crystal, space group, functional, ΔE_f [eV atom⁻¹], experiment
As1 H2 Na1 O4, #9, r²SCAN+rVV10, -1.5, -
Bi2 F1 Na2 Yb2, #139, DFT-r2SCAN, -1.4, -
orthorhombic antimony selenide, #62, r²SCAN+D4, -0.3, "formation enthalpy -0.265 eV/atom (298 K, high-temperature calorimetry)"
Co3 N1 Ni1, #221, DFT-r2SCAN, 0.1, -
Co2 Fe1 Y1, #166, DFT-PBE, -0.2, -
Be23 Ca3 Si4, #150, DFT-r2SCAN, 0.0, -
Ge2 Te4 Zr5, #166, DFT-PBE, -0.8, -
O12 Re2 Sr4 Zn1, #166, DFT-r2SCAN, -2.5, -